DFT results

ZnCo2Se4 [C2/m] by r2SCAN meta-GGA → mass density 6.55 g/cc, cohesive energy of the solid 3.34 eV/atom, electronic DOS g(E_F) 0.119 per eV per atom
CoF3 [I41/a] by r2SCAN+U → formation energy per atom -2.10 eV/atom [measured: CoF3 (R-3c): formation enthalpy = -790 kJ/mol (298 K)]
elpasolite Cs2NaBiBr6 by HSE06 hybrid DFT → theoretical band gap E_g 3.87 eV
tetragonal SrYNiCoO5 [P4mm, tetragonal] by r2SCAN meta-GGA → maximum local magnetic moment 2.52 μ_B, saturation magnetic polarisation J_s 0.00 T, Fermi-level spin polarization magnitude 0.0 %, min(E_non-FM) − E_FM -148 meV per magnetic atom
monoclinic NaTiOF3 [Cc, monoclinic] by r2SCAN meta-GGA → net spin moment 0.00 μ_B/atom
hexagonal intermetallic TbAuIn [P63mc, hexagonal] by r2SCAN meta-GGA → bulk modulus B 81 GPa
rhombohedral gallium molybdenum oxide (GaMoO3) [R3c, rhombohedral] by r2SCAN+U → volume 11.0 Å^3/atom
SmMnB2 [Pnma] by r2SCAN meta-GGA → formation energy per atom -0.38 eV/atom